Calculated properties

When Mn6MgInC2 (space group Fm-3m) is calculated with DFT (r2SCAN) (remark: doubtful), the volume is 13.5 Å³/atom.